DFT results

LaBiCu2O2S2 (P4mm), F on O's site
functional: HSE06
remark: further charges may be stable
transition level above valence band (+1/0): 1.42 eV
transition level below conduction band (+1/0): 0.00 eV